{"formula": "layered hexagonal (held flat) ZnO with Ca on 25% of the cation sites", "case": "clamped to the wurtzite phase's (0001) plane at +2% biaxial strain, one quasi-random Zn36Ca12O48 cell", "xc": "DFT (LDA)", "remark": "the same calculation in HSE06 missed its lab check", "theoretical band gap (counting any defect levels) [eV]": 1.76}
{"formula": "HF_ads on iridium (100)", "xc": "detailed balance with unit sticking on optB88-vdW//rev-vdW-DF2", "remark": "the same calculation in rev-vdW-DF2 missed its lab check on binding energies", "log10 of the desorption rate constant in s⁻¹ (200 °C)": 10.9, "log10 of the desorption rate constant in s⁻¹ (300 °C)": 11.1, "log10 of the desorption rate constant in s⁻¹ (400 °C)": 11.3}